PBE+D3(BJ) predicts that BiSbTe$_{3}$ (C2/m) has a mean radius of the first coordination shell around the tellurium site of 3.094 Å.

PBEsol gives ordered Mg$_{0.5}$Hg$_{0.5}$Te$_{5}$ (C2/m) a mean radius of the first coordination shell around the tellurium site of 3.010 Å.

PBEsol predicts that V$_{2}$MnCuTe$_{7}$ (C2) has a mean radius of the first coordination shell around the tellurium site of 2.663 Å.

PBEsol gives Ag$_{5}$LaBa$_{2}$Te$_{6}$ (C2/m) a mean radius of the first coordination shell around the tellurium site of 2.971 Å.